Calculated properties

a Ga vacancy plus added H near the amorphous Al2O3/amorphous InGa3Zn2O8 interface (2.2 Å into the a-InGa3Zn2O8 from interface 1) was studied in HSE06 (remark: one site in one model; not checked against measurements), where its binding energy (positive if bound) relative to interstitial H 5.5 Å into the amorphous InGa3Zn2O8 (Fermi level at the VBM of amorphous InGa3Zn2O8) equals -0.52 eV.
Within LAK on r2SCAN geometries, an In atom (bonded to 5 O at 2.08 to 2.21 Å) in InGaZnO4 (amorphous, quench rate = 270 K/ps) (quenched, defect-free, sample ID 1) (remark: such values missed their lab check, which had only other elements; a learned potential made the glass) is found to have a quadrupole coupling C_Q of ¹¹⁵In of 181 MHz.
Within HSE06-D3(BJ)//r2SCAN+rVV10, the reaction O-Sn(NMe2)3* + H2O → O-Sn(NMe2)2(OH)* + HNMe2 (co-reactant's ligand exchange; following O-H* + Sn(NMe2)4 → O-Sn(NMe2)3* + HNMe2; the grafted Sn is bonded to one O and one OH of the surface) on hydroxylated rutile SnO2(110), with 4.7 terminal OH and 4.7 bridging OH per nm² (1.29 nm² cell) (remark: not checked against measurements; other bonds change too; sensitive to the slab's thickness) is found to have a reaction energy (from the separated reactants to the separated products) of -0.86 eV.
IrH(PF3)4(a) → IrH(PF3)3(a) + PF3(a) on the iridium (111) surface was studied in harmonic transition-state theory on RPBE//rev-vdW-DF2 (remark: no saddle, as the path falls straight to the products; further bonds break past the saddle), where its log10 of the backward rate constant in s⁻¹ (300 °C, per site at unit coverages) equals -16.0 and its log10 of the reaction probability per collision from the gas (300 °C) equals -19.4.
InAs:Be (F-43m, N_Be = 5.6×10²⁰ cm⁻³, 3.12% of In sites) (periodically arranged neutral impurities, cell dimensions from r2SCAN+rVV10 for the undoped crystal, no spin-orbit interaction) was studied in r2SCAN (remark: not checked against measurements), where its shift of the valence band edge on doping (aligned at the host's cores) equals 0.028 eV, its spectral weight kept by the valence band edge equals 98 %, its share of the valence band edge on Be equals 0.3 %, its shift of the conduction band edge on doping (aligned at the host's cores) equals 0.067 eV, its spectral weight kept by the conduction band edge equals 100 % and its share of the conduction band edge on Be equals 1.1 %.
the gas-phase reaction GaH3 + HF → GaH2F + H2 was studied in ωB97M(2)//PBE0-D3(BJ), where its reaction enthalpy at 298 K equals -86.3 kJ/mol.
Within r2SCAN, Sc3PbC [Pm-3m] (r2SCAN structure) is found to have a mean Fermi velocity of 3.53 ×10⁵ m/s.
the oxygen vacancy near the interface between Al2O3 and As-terminated In0.5Ga0.5As(001) (5.2 Å into the amorphous Al2O3 from interface 1, the upper As-terminated (001) face of In0.5Ga0.5As against Al2O3, at a site bonded to 3 Al) was studied in HSE06 (remark: one site in one model), where its net spin moment (charge state +1) equals 1 μB, its shortest distance across the vacancy, Al-Al (charge state +1) equals 2.78 Å and its largest Hirshfeld spin of one atom, on Al (charge state +1) equals 0.33 μB.